[vdW-DF2] tetragonal Pb₄GeTe₅ (110) surface (I4), film 14.2 angstroms in thickness: electron affinity (EA) = 3.74 eV
[PBEsol] monoclinic Na₂Li₂NpO₅ (010) surface (Cm), film 4.5 angstroms in thickness: electron affinity (EA) = 2.35 eV
[PBEsol] monoclinic CsZnInP₂ (100) surface (C2/m), film 13.3 angstroms in thickness: electron affinity (EA) = 2.98 eV
[r2SCAN] chalcopyrite AgGaS₂ (110) surface, film 8.0 angstroms in thickness: electron affinity (EA) = 4.01 eV